DFT results

At the HISS level, an N vacancy with added H near the interface of Al2O3 on GaN(0001) (1.5 Å into the GaN from interface 1, the Ga face, (0001), of GaN against Al2O3) (remark: one site in one model; the defect moves or rebonds away from this site; includes a wider rearrangement of the stack; not checked against measurements) shows a binding energy of H relative to a free H atom (positive if bound), charge state +1 before and after binding of 0.23 eV.
According to HISS, the Al_Si–H complex near the interface between SiO₂ and the polar faces of 4H-SiC (3.2 Å into the 4H-SiC from interface 1, the Si face, (0001), of 4H-SiC against SiO2) (remark: one site in one model; not checked against measurements) has a binding energy of H relative to a free H atom (positive if bound), charge state 0 before and after binding of 3.27 eV, an energy gained on binding a free H atom with the Fermi level at the top of the 4H-SiC valence band of 3.27 eV, a binding energy with respect to free atomic hydrogen for a mid-gap Fermi level in 4H-SiC (positive means favourable) of 1.64 eV and a H removal energy referenced to the free atom at E_F = E_v + E_g of 4H-SiC (positive if bound) of -0.19 eV.
At the HSE06+D3(BJ) level, an S vacancy with added H near the interface of amorphous HfO2 on monolayer MoS2 (1.5 Å into the monolayer MoS2 from interface 1) (remark: one site in one model; not checked against measurements) shows a binding energy of H relative to a free H atom (positive if bound), charge state -2 before and after binding of 2.53 eV.
According to r2SCAN meta-GGA, an N vacancy with added H near the interface of Si₃N₄ on the polar faces of GaN (1.5 Å into the amorphous Si3N4 from interface 1, the Ga face, (0001), of GaN against Si3N4) (remark: one site in one model; the defect moves or rebonds away from this site; the passivant doesn't stay bonded at the defect; not checked against measurements) has a binding energy of H relative to a free H atom (positive if bound), charge state +1 before and after binding of 2.30 eV, a binding energy of H relative to a free H atom (positive if bound), charge state 0 before and after binding of 3.89 eV, an E_b vs. free H atom (E_F = E_V of GaN, positive when bound) of 3.88 eV, a H binding energy relative to the gas-phase atom (positive when bound, E_F midway between the VBM and CBM of GaN) of 3.16 eV and a BE w.r.t. free H atom (positive = bound, E_F at GaN CB edge) of 2.95 eV.
According to HISS, substitutional C on the O site plus added H near the a-SiO₂/a-InGaZnO₄ heterointerface (interface model 2) (1.7 Å into the amorphous SiO2 from interface 1) (remark: one site in one model; includes a wider rearrangement of the stack; an unsure charge correction; the passivant doesn't stay bonded at the defect; a nearby site is lower; a lower state of another sort isn't counted; not checked against measurements) has an energy released on binding a free H atom, with the Fermi level at the valence-band maximum of amorphous InGaZnO₄ of 4.82 eV and a detachment energy of hydrogen as a free atom when the Fermi level lies at midgap of amorphous InGaZnO₄ of 3.04 eV.